[r2SCAN] CdTe (cadmium telluride) in F-43m, under (001)[110] shear, all other stress components relaxed: strain normal to the plane (at 36.8% shear strain) = 9.2 %, strain normal to the plane (at 38.5% shear strain) = 12.1 %
[r2SCAN] MgAl2O4 (magnesium aluminate) in Fd-3m, spinel structure, shear on (111) along [11-2], other stresses relaxed (remark: past the first instability in r2SCAN): strain normal to the plane (at 35% shear strain) = -0.8 %, strain normal to the plane (at 38.5% shear strain) = -0.7 %, strain normal to the plane (at 42% shear strain) = -0.5 %, strain normal to the plane (at 45.5% shear strain) = 0.0 %, strain normal to the plane (at 49% shear strain) = 0.9 %, strain normal to the plane (at 50.7% shear strain) = 1.5 %
[r2SCAN] InAs (indium arsenide) in F-43m, (111)[11-2] shear superimposed on a constant hydrostatic tensile stress of 2 GPa, other stress components relaxed, stress and strain relative to the hydrostatic state: strain normal to the plane (at 21% shear strain) = -0.2 %, strain normal to the plane (at 24.5% shear strain) = -0.3 %, strain normal to the plane (at 28% shear strain) = -0.6 %, strain normal to the plane (at 31.5% shear strain) = -0.9 %, strain normal to the plane (at 35% shear strain) = -1.2 %, strain normal to the plane (at 38.5% shear strain) = -1.6 %
[r2SCAN] NiSi2 (nickel disilicide) in Fm-3m, cubic fluorite, shear plane (001), shear direction [110], all other σij = 0 (remark: past the peak, where the crystal may have given way; past the first instability in r2SCAN): strain normal to the plane (at 40.2% shear strain) = 19.4 %
[r2SCAN] RuO2 (ruthenium(IV) oxide) in P42/mnm, rutile-type, [001] shear of (110) planes, otherwise stress-free (remark: run without spin, though a magnetic state lies lower at the highest stress): strain normal to the plane (at 21% shear strain) = 0.8 %, strain normal to the plane (at 24.5% shear strain) = 1.3 %
[r2SCAN] NbN (niobium nitride) in Fm-3m, under (111)[1-10] shear, all other stress components relaxed (remark: in r2SCAN the structure is unstable, or nearly so, even before it's strained): strain normal to the plane (at 1.4% shear strain) = 0.0 %, strain normal to the plane (at 3.5% shear strain) = 0.2 %, strain normal to the plane (at 7% shear strain) = 0.8 %, strain normal to the plane (at 8.8% shear strain) = 1.3 %, strain normal to the plane (at 9.6% shear strain) = 1.6 %, strain normal to the plane (at 10.5% shear strain) = 2.2 %
[r2SCAN] PtSi (platinum silicide) in Pnma, MnP-type cell with c > a > b, [100] shear loading on (010), otherwise stress-free (remark: in r2SCAN the structure is unstable, or nearly so, even before it's strained; the structure may change to another form before the highest stress): strain normal to the plane (at 30.6% shear strain) = 1.9 %, strain normal to the plane (at 31.5% shear strain) = 1.8 %, strain normal to the plane (at 35% shear strain) = 1.8 %, strain normal to the plane (at 38.5% shear strain) = 2.6 %, strain normal to the plane (at 42% shear strain) = 4.1 %
[r2SCAN] Zr (zirconium) in P63/mmc, under (10-10)[-12-10] shear, all other stress components relaxed: strain normal to the plane (at 8.8% shear strain) = 1.2 %, strain normal to the plane (at 9.6% shear strain) = 1.7 %, strain normal to the plane (at 10.5% shear strain) = 2.3 %, strain normal to the plane (at 14% shear strain) = 4.1 %
[r2SCAN] Ru (ruthenium) in P63/mmc, under (0001)[2-1-10] shear, all other stress components relaxed (remark: past the first instability in r2SCAN): strain normal to the plane (at 21% shear strain) = 2.7 %
[r2SCAN] NiAl3 in Pnma, cementite-type structure, axes c < a < b, in shear on (010) along [001], other stresses relaxed: strain normal to the plane (at 17.5% shear strain) = 2.7 %, strain normal to the plane (at 21% shear strain) = 3.7 %
[r2SCAN] BP in F-43m, in shear on (111) along [11-2], other stresses relaxed: strain normal to the plane (at 42% shear strain) = 1.4 %, strain normal to the plane (at 45.5% shear strain) = 1.6 %, strain normal to the plane (at 46.4% shear strain) = 1.9 %, strain normal to the plane (at 47.2% shear strain) = 2.3 %
[r2SCAN] AuSn in P63/mmc, structure type NiAs, shear plane (0001), shear direction [1-100], other σij = 0: strain normal to the plane (at 14% shear strain) = 0.7 %, strain normal to the plane (at 17.5% shear strain) = 0.8 %